Compound & Symmetry & Case & Method & Remark & Result \\
\hline
RuAl & Pm-3m & interstitial Ru, Ru-Ru dumbbell on Ru's site, oriented about ⟨010⟩ & r²SCAN + dilute-defect thermodynamics with r²SCAN vibrations & not checked against measurements; uses lower magnetic states in which it wasn't relaxed & log10 of the equilibrium concentration per lattice site at 400 °C (stoichiometric crystal) -36.8; log10 of the equilibrium concentration per lattice site at 400 °C (0.2 at.% excess Al) -38.8; log10 of the equilibrium concentration per lattice site at 400 °C (0.2 at.% excess Ru) -34.8 \\
vacancy-compensated La-doped HfO$_{2}$ (monoclinic, P21/c) with 6.25% La on cation sites and 1.56% vacancies on O sites & - & Hf$_{30}$La$_{2}$O$_{63}$ SQS supercell, one configuration, matched to the polar phase's (001) plane at -3% biaxial strain, own lowest-energy orientation & r²SCAN+rVV10 & - & density 10.328 g/cm³; effective polar phonon frequency 353 cm-1 \\
reaction Si2H6* → 2 SiH3* on Si-terminated C54-TiSi2(111) & - & - & harmonic transition-state theory on RPBE//rev-vdW-DF2 & no saddle, as the path falls straight to the products & log10 of the backward rate constant in s⁻¹ (300 °C, per site at unit coverages) 4.5; log10 of the reaction probability per collision from the gas (300 °C) -12.1 \\
amorphous SiO2 with 4.1 OH per nm² & - & reaction O-[C3H9Si]* + Ru(acac)3 → O-Ru(acac)2* + [C3H9Si]acac (Ru(acac)3 = tris(acetylacetonato)ruthenium) at a full inhibitor layer of (dimethylamino)trimethylsilane (bound by SiMe3(NMe2) + H* → SiC3H9* + C2H7N; 2.8 per nm²), less one molecule per cell,, 1.45 nm² cell, gas at 10 Pa & transition-state theory on rev-vdW-DF2//r²SCAN+rVV10 & not checked against measurements; a higher saddle may lie on the way; crowded by its periodic images; one patch of a glass that a learned potential made; the slab has a lower form; with estimated vibrations & log10 of the rate constant of the reaction from the adsorbed state in s⁻¹ (250 °C) -24.7 \\
bare TiN(100) slab & - & reaction Ru(EtCp)2 → C14H17Ru* + H* (by C-H scission, on the surface's metal atoms; Ru(EtCp)2 = bis(ethylcyclopentadienyl)ruthenium) at a full inhibitor layer of trimethoxy(phenyl)silane (bound by SiPh(OMe)3 → SiC8H11O2* + CH3O*; 1.1 per nm²), less one molecule per cell,, 1.78 nm² slab cell, gas phase at 10 Pa & transition-state theory on rev-vdW-DF2//r²SCAN+rVV10 & not checked against measurements; assumes that the H is carried off; from a constrained structure, not a true saddle; other bonds change too; with estimated vibrations & log10 of the net rate per site in s⁻¹, ignoring competing reactions (150 °C) -0.8; log10 of the net rate per site in s⁻¹, ignoring competing reactions (250 °C) -0.8; log10 of the net rate per site in s⁻¹, ignoring competing reactions (350 °C) -0.8 \\
HI_ads + O_ads -> OH_ads + I_ads on NiSi(111) (mixed Ni/Si-terminated) & - & - & rev-vdW-DF2 & this method missed its lab check & activation barrier from the separately adsorbed reactants 0.09 eV \\
bare Cu(111) & - & surface Cu atom (bonded to H and 9 Cu, and to Si of the adsorbate; 0.1 Å above the adsorbate-free surface's top heavy atom) beside reacted SiH3(NiPr2) (split into C6H16NSi (on Cu) and H (on Cu)), coverage 1.14 per nm² & RPBE ΔSCF on r²SCAN+rVV10 geometries & its lab check passed, but had no case like this; other products may be lower & core-level Cu 2p3/2 binding energy (from the Fermi level, calibrated to one measured line) 933.14 eV; core-level Cu 2p3/2 binding-energy shift (relative to the substrate's own line) 0.33 eV \\
intermediate in the aqueous cleavage of the Si-O bond of Si(OH)3-OB(OH)3⁻ (a cluster model of borosilicate glass) by OH⁻ & - & 3 further explicit waters, etchant at 1 mol/L, associative path; at this point: adduct & ωB97M-V/SMD//B3LYP-D4 & continuum solvation is poor at so high a charge & Si-O Wiberg bond order (bond to the leaving group) 0.67; intrinsic atomic orbital charge on the central Si 1.85 e; intrinsic atomic orbital charge on the leaving O -0.90 e \\
freestanding rutile-type TiO$_{2}$ (P42/mnm) nanosheet with (110) faces and a thickness of 8 cation layers & - & bare surfaces & PBEsol on r²SCAN+rVV10 geometries & not checked against measurements; these methods wrongly put other TiO2 phases below rutile & energy relative to the bulk rutile (P42/mnm) phase 84.3 meV per cation \\
gas-phase reaction Zr(N(CH3)2)3Cp → Zr(N(CH3)2)2(CH3N)Cp + CH3 & - & - & ωB97M-V//PBE0-D3(BJ) & not checked against measurements & reaction enthalpy at 298 K 338.4 kJ/mol \\
the gas-phase reaction Cd(NEtMe)2 → Cd(NHMe)(NEtMe) + C2H4 & - & - & transition-state theory on ωB97M-V//PBE0-D3(BJ) & not checked against measurements; a lower saddle may have been missed & log10 of the high-pressure rate constant in s⁻¹ (200 °C) -14.9; log10 of the high-pressure rate constant in s⁻¹ (300 °C) -10.0; log10 of the high-pressure rate constant in s⁻¹ (400 °C) -6.5 \\
sinoite (disilicon dinitride oxide) & - & N antisite on the O site, charge state -1, Cs symmetry & HSE06 at r²SCAN's lattice & - & mean distance from N to 2 Si neighbours (for the defect's N) 1.615 Å \\
Ga-Zn-O in the amorphous phase (Ga:Zn at. ratio 1:5) & - & Zn atom (bonded to 4 O; 3.38 Å from the defect) at an O vacancy (charge +2; the missing O was bonded to 1 Ga and 2 Zn; nearest metals Zn at 2.0 Å, Ga at 2.0 Å, Zn at 2.5 Å, Zn at 3.2 Å and Ga at 3.2 Å) & r2SCAN meta-GGA & not checked against measurements; a learned potential made the glass; without the cell's charged background, about 0.2 eV higher per unit of positive charge; with the core hole its sign may differ & initial-state Zn 1s binding-energy shift (relative to its element's mean in the defect-free film) 0.63 eV; initial-state Zn 1s binding-energy shift (relative to the same atom without the defect) 0.28 eV \\
aqueous-phase reaction in which H$_{2}$O$_{2}$ oxidizes the Ge-H bond of a Ge(SiH$_{3}$)$_{2}$F-H cluster used to model SiGe & - & 3 further explicit waters, etchant at 1 mol/L, a second alternative to the lowest path found, multistep oxidation & ωB97M-V/C-PCM//B3LYP-D4 & this method missed its lab check; rough, as a constrained structure stands in for a saddle; a closed shell was kept, though an open one is lower; probably too high, as this functional overestimates saddles with a long O-O bond; ωB97M-V's barriers for Ge and SiGe are far above those from measured etch rates & Gibbs energy barrier at 25 °C (largest rise from the reactants or any minimum reached first) 172.5 kJ/mol \\
(110)-oriented SrTiO$_{3}$/LaAlO$_{3}$ perovskite superlattice & - & 1 and 1 cation planes in turn, stress-free, space group Pmma, pseudocubic axes a ≤ b, single domain at 0 K and fixed strain & DFT (PBEsol) & the same calculation in r2SCAN+rVV10 missed its lab check; its symmetry isn't settled; omits the quantum motion that keeps real SrTiO3 non-polar & permittivity between fields of ±1 MV/cm (normal to the layers) 55.6; polarization induced by 1 MV/cm (normal to the layers) 4.84 μC/cm²; energy density stored at 1 MV/cm (normal to the layers) 2.42 J/cm³ \\
homogeneous gas-phase protolytic reaction between GeCl$_{4}$ and HI producing GeCl$_{3}$I and HCl & - & - & PBE0-D3(BJ)//ωB97X-D3(BJ) & the same calculation in ωB97M-V missed its lab check on activation energies & activation enthalpy at 298 K (from separated reactants, singlet path) 117.4 kJ/mol \\